gaseous IO⁺, triplet, cation of: iodine monoxide
functional: ωB97X-D3(BJ)
Hirshfeld charge on the O atom: 0.01 e
Hirshfeld charge on the I atom: 0.99 e
Hirshfeld spin population on the O atom: 0.94
Hirshfeld spin population on the I atom: 1.06